DFT results

HfRu2Si (space group Fm-3m); r2SCAN meta-GGA; bulk modulus 250 GPa
CsLiZnF6 (space group P312); GGA-PBEsol; density of states within about 0.2 eV of the Fermi level 1.167 states/eV per atom
CsErS2 (space group R-3m), +2.4% biaxial strain in the (0001) plane, other dimensions held; GGA-PBEsol; calculated band gap 0.18 eV
PtMn (space group P4/mmm), +2.25% biaxial strain in the (110) plane, other dimensions held; GGA-PBEsol; net magnetic moment 0.00 μB per atom
SrBi2HfO6 (space group R3), at a pressure of 4 GPa; HSE06 hybrid DFT; calculated smallest direct gap 4.199 eV
YScIn2N4 (space group I4/mmm), at a pressure of 4 GPa; DFT-LDA; volume 12.3 Å³ per atom
LaRu2Si2N (space group I4/mmm), +3% [110] uniaxial strain, lateral dimensions fixed; PET-OMat-S (machine-learned potential); lowest optical phonon at the zone centre (negative if imaginary) 25.62 cm⁻¹
LiSr2AgO4 (space group P4/mmm), +3% [001] uniaxial strain, lateral dimensions fixed; AM05; energy relative to the unstrained cell 6.243 meV/atom; uniaxial stress, positive in tension 4.668 GPa
Ra2AsI (space group R-3m), -1% uniaxial strain along [11-20]; r2SCAN meta-GGA; lattice constant a 4.977 Å; lattice constant c 25.88 Å; density 5.902 g/cm³; mean distance to the nearest neighbour 3.477 Å; shortest distance from As to its first shell of neighbours 3.356 Å; longest distance from As to its first shell of neighbours 3.370 Å
CuAgSe4O10 (space group P-1); HSE06+D3(BJ); volume 14.4 Å³ per atom
TaMoZn4 (space group F-43m); r2SCAN meta-GGA; volume 14.1 Å³ per atom
V5Ni (space group Cmmm), at 6 GPa; N12; density of states within about 0.2 eV of the Fermi level 1.237 states/eV per atom
FrAgS (space group Cmcm); r2SCAN+rVV10; mean electron effective mass 0.45 electron masses
Cu3AuAg8 (space group C2/m); r2SCAN+D3(BJ)+SOC; density of states within about 0.4 eV of the Fermi level 0.249 states/eV per atom
RhSn2 (space group I4/mcm), -1% (001) biaxial strain; HSE06 hybrid DFT (remark: without LO-TO splitting); highest zone-center phonon frequency 235 cm⁻¹
ordered Ba0.5Sr0.5ZrO3 (space group R3); r2SCAN meta-GGA; density 5.350 g/cm³; mean distance to the nearest neighbour 2.160 Å; lattice constant a 5.728 Å; lattice constant c 16.50 Å; mean distance from Sr to its 6 nearest neighbours 2.532 Å; mean distance from Ba to its 6 nearest neighbours 2.718 Å